DFT results

At the HSEsol level, Cu$_{2}$CdSnTeSe$_{3}$ (space group Cm) shows a calculated E$_{g}$ (direct) of 0.62 eV, a calculated band gap with SOC of 0.52 eV, a density ρ of 5.95 g cm⁻³ and an energy relative to competing phases of 10 meV atom⁻¹.